Calculated properties

[rev-vdW-DF2] a bilayer of boron phosphide on MoSSe (S-Mo-Se from the bottom) in AbA Cb stacking, sites lettered from the bottom, anions in capitals, strained to a common lattice (remark: not checked against measurements; sensitive to the choice of valence shells): relative stacking energy (reference: AbA Ba) = -23.92 meV per unit cell, interlayer distance between facing atomic planes = 3.371 Å